r2SCAN+SOC predicts that orthorhombic ReCoB (Pnma, orthorhombic) (r²SCAN geometry, b < a < c setting) has a product ρλ of resistivity and mean free path (constant mean free path, along a) of 28.6 ×10⁻¹⁶ Ω m², a product ρλ of resistivity and mean free path (constant mean free path, along b) of 9.54 ×10⁻¹⁶ Ω m², a product ρλ of resistivity and mean free path (constant mean free path, along c) of 20.2 ×10⁻¹⁶ Ω m² and a product ρλ of resistivity and mean free path (constant mean free path, from the conductivity's mean over directions) of 15.8 ×10⁻¹⁶ Ω m².

r2SCAN+SOC gives hexagonal ZrRhSn (P-62c, hexagonal) (relaxed using the r2SCAN functional) a product ρλ of resistivity and mean free path (constant mean free path, along a) of 99.6 ×10⁻¹⁶ Ω m², a product ρλ of resistivity and mean free path (constant mean free path, along c) of 15.5 ×10⁻¹⁶ Ω m² and a product ρλ of resistivity and mean free path (constant mean free path, from the conductivity's mean over directions) of 35.4 ×10⁻¹⁶ Ω m².

HSE06 hybrid DFT gives rhombohedral SrSn3 (R-3m, rhombohedral) (relaxed using the r2SCAN functional) a product ρλ of resistivity and mean free path (constant mean free path, along a) of 28.7 ×10⁻¹⁶ Ω m², a product ρλ of resistivity and mean free path (constant mean free path, along c) of 25.8 ×10⁻¹⁶ Ω m² and a product ρλ of resistivity and mean free path (constant mean free path, from the conductivity's mean over directions) of 27.7 ×10⁻¹⁶ Ω m².

r2SCAN+SOC gives Pd2PbBi (Cm) (r2SCAN structure, axes c < a < b) a product ρλ of resistivity and mean free path (constant mean free path, from the conductivity's mean over directions) of 21.4 ×10⁻¹⁶ Ω m².

r2SCAN+SOC gives cubic ScCu4In (F-43m, cubic) (relaxed using the r2SCAN functional) a product ρλ of resistivity and mean free path (constant mean free path) of 117 ×10⁻¹⁶ Ω m².

r2SCAN meta-GGA gives hexagonal Lu5Ir3 (P6_3/mcm, hexagonal) (relaxed using the r2SCAN functional) a product ρλ of resistivity and mean free path (constant mean free path, along a) of 29.1 ×10⁻¹⁶ Ω m², a product ρλ of resistivity and mean free path (constant mean free path, along c) of 28.1 ×10⁻¹⁶ Ω m² and a product ρλ of resistivity and mean free path (constant mean free path, from the conductivity's mean over directions) of 28.8 ×10⁻¹⁶ Ω m².

HSE06 hybrid DFT gives cubic TaBe2 (Fd-3m, cubic) (relaxed using the r2SCAN functional) a product ρλ of resistivity and mean free path (constant mean free path) of 16.8 ×10⁻¹⁶ Ω m².

r2SCAN meta-GGA gives rhombohedral Pd15P2 (R-3, rhombohedral) (relaxed using the r2SCAN functional) a product ρλ of resistivity and mean free path (constant mean free path, along a) of 21.8 ×10⁻¹⁶ Ω m², a product ρλ of resistivity and mean free path (constant mean free path, along c) of 23.6 ×10⁻¹⁶ Ω m² and a product ρλ of resistivity and mean free path (constant mean free path, from the conductivity's mean over directions) of 22.3 ×10⁻¹⁶ Ω m².